Calculated properties

r2SCAN run on NbTa2P3(010) slab (space group Amm2, #38), d_slab = 4.9 Å (remark: doubtful: the cell's symmetry or starting geometry may have kept it from a lower structure) finished: density of states within about 0.2 eV of the Fermi level = 0.673 states/eV per atom